Crystal; Symmetry; System; Method; Remark; Result
CaMg5Sn6; -; (010) thin film, about 14 Å thick ({110} on the underlying tetragonal axes), with Ag for the outermost Mg; r2SCAN; doubtful; density of electronic states g(E) within roughly 0.2 eV on either side of the Fermi level 0.368 states/eV per atom
Cu3Au-type MnPt3 (311) surface; -; 5.8 Å film; r2SCAN; -; "density of electronic states g(E) within roughly 0.2 eV on either side of the Fermi level 0.759 states/eV per atom; spin polarization P close to the Fermi level -2.07 %; largest atomic spin magnetic moment 4.219 μ_B"
AgF3 (001) surface; Pnma, orthorhombic; 8.4 Å film; PBEsol; -; density of electronic states g(E) within roughly 0.2 eV on either side of the Fermi level 0.343 states/eV per atom
MgRuGa; -; (110) thin film, about 14 Å thick, with Sn for the outermost Ga; HISS; -; density of electronic states g(E) within roughly 0.2 eV on either side of the Fermi level 0.401 states/eV per atom
TaFeGe (11-20) surface; P63mc, hexagonal; 8.1 Å film; HSE06; -; "density of electronic states g(E) within roughly 0.2 eV on either side of the Fermi level 0.301 states/eV per atom; spin polarization P close to the Fermi level -40.78 %; largest atomic spin magnetic moment 3.212 μ_B"
V6Au (10-10) surface; R-3, rhombohedral; 9.7 Å film; r2SCAN; -; density of electronic states g(E) within roughly 0.2 eV on either side of the Fermi level 1.116 states/eV per atom
4H hexagonal Ag; -; -; WC+SOC; -; "density of electronic states g(E) within roughly 0.2 eV on either side of the Fermi level 0.280 states/eV per atom; average electron speed at the Fermi level 13.39 10⁵ m/s"
TaWSi; Ima2; (010) surface, 6.0 Å film; vdW-DF-cx; -; density of electronic states g(E) within roughly 0.2 eV on either side of the Fermi level 0.869 states/eV per atom